Simulation summary

vdW-DF2 gives Ge-site Ga in ZnCr2GeO6 (R3, rhombohedral) (substitution level 1/4) a net spin moment of the cell of 23 μB and a largest spin moment on one atom of 2.756 μB. DFT (PBEsol) predicts that a neutral missing N atom in In4NP3 (Pmm2, orthorhombic) (32 atoms/cell) (remark: doubtful) has a net spin moment of the cell of 0.483 μB and a largest spin moment on one atom of 0.023 μB. AM05 predicts that Bi substituting for Te (site 1 of 2) in CsRbAg2ZrTe4 (P2) (1 in 16) has a net spin moment of the cell of 0.996 μB and a largest spin moment on one atom of 0.269 μB. r2SCAN meta-GGA gives neutral Li on the Hf site in Cs2Li2HfSe4 (C222, orthorhombic) (36 atoms/cell) a net spin moment of the cell of 3 μB and a largest spin moment on one atom of 0.497 μB.